DFT results

- B2 RhGa (space group Pm-3m): RPA on RPBE's orbitals, for r2SCAN+rVV10's lowest face surface energy γ (RPA) 1.56 J/m2
- Y2PS(10-14) surface (space group #166): r²SCAN ΔE_ads of undissociated H2 at the r²SCAN level -0.17 eV
- Sc3ZnO (space group #221): r2SCAN+rVV10 elastic shear modulus 86 GPa, Young's modulus (Y) 204 GPa
- ZrNi4Sn(111) surface (space group #216), without spin polarization: PBEsol surface energy γ 1.79 J/m2
- BiScO4 (space group I41md), (100) surface: r2SCAN+rVV10 surface energy γ 1.21 J/m2
- CsNiAsO4 (space group #148): HSE06 total magnetic moment per atom 0.00 μB per atom
- Cs2ZnTe2 (space group Ibam): r²SCAN total magnetic moment per atom 0.00 μB per atom
- Ba16Cu31InO32(010) surface (space group #12): r²SCAN (remark: may be polar) surface energy γ 0.65 J/m2
- HfNiRh2 (space group #123): r²SCAN average volume per atom 14.3 Å3/atom
- CaWO4 (space group #15): HSE06 calculated minimum direct energy gap 5.12 eV
- Ni4Pb3Si (space group #11): r²SCAN calculated density 10.67 g cm⁻³, energy above the convex hull of competing phases 239 meV atom⁻¹, cohesive energy of the solid 3.95 eV/atom, electronic DOS g(E_F) 0.41 per eV per atom
- NbS2Br2 (space group C2/m): r2SCAN+rVV10 calculated minimum direct energy gap 1.62 eV
- GaP: r²SCAN calculated density 4.13 g cm⁻³, energy above the convex hull of competing phases -459 meV atom⁻¹, cohesive energy of the solid 3.64 eV/atom; vs experiment: density = 4.13 g/cm³ (theoretical density), cohesive energy = 3.69 eV per atom (sphalerite, 298 K, atomization enthalpy, mass spectroscopy)
- V6MnGa (space group Pm-3), (210) surface: r²SCAN surface energy γ 2.51 J/m2
- Zr2Ir3Si4 (space group #64): PBEsol average volume per atom 15.0 Å3/atom
- InZr3N2(10-10) surface (space group #194): PBEsol surface energy γ 1.67 J/m2
- Co (space group #225): r²SCAN rms Fermi velocity 6.55 10⁵ m/s, plasma energy along the a direction 7.99 eV, Drude plasma frequency for E ∥ b 7.99 eV, ω_p,c 7.99 eV
- antiperovskite Ti3AlN: r²SCAN calculated density 4.41 g cm⁻³, energy above the convex hull of competing phases 54 meV atom⁻¹, cohesive energy of the solid 5.51 eV/atom, electronic DOS g(E_F) 0.78 per eV per atom
- Ra2Pb(AsO4)2 (space group #166): r²SCAN average volume per atom 16.2 Å3/atom
- BaY2CoO5 (space group Pnma): r2SCAN+U formation energy -3.15 eV/atom
- hexagonal close-packed Lu(10-10) surface: r2SCAN+rVV10 surface energy γ 1.34 J/m2
- cubic BaFeO3 (space group #221): r²SCAN calculated density 6.55 g cm⁻³, energy above the convex hull of competing phases 67 meV atom⁻¹, cohesive energy of the solid 5.24 eV/atom, electronic DOS g(E_F) 0.11 per eV per atom; vs experiment: BaFeO3 (perovskite type): density = 6.303 g/cm³ (X-ray cell volume)
- Y2C electride (space group #166), without spin polarization: r2SCAN+rVV10 calculated density 4.58 g cm⁻³, cohesive energy of the solid 5.88 eV/atom, electronic DOS g(E_F) 0.909 per eV per atom
- ZrSn2O6 (space group P-31m): an optimally tuned hybrid with spin-orbit coupling calculated bandgap 5.65 eV